First-principles data

Task: estimate the DFT-r2SCAN result for La2Rh4PdBi3 (space group P-4m2).
Answer: heat of formation -0.59 eV atom⁻¹

Task: estimate the TM result for Nb6W (space group R-3, no. 148).
Answer: calculated band-gap energy 0.00 eV

Q: What does DFT-PBEsol give for GePb5C5Sn (space group Pmm2, no. 25)?
A: The heat of formation is 1.22 eV atom⁻¹.

Task: estimate the PET-OMat-S (machine-learned potential) result for V2InGe (space group P4/mmm, no. 123) (remark: without LO-TO splitting).
Answer: ω_max(Γ) 263 cm-1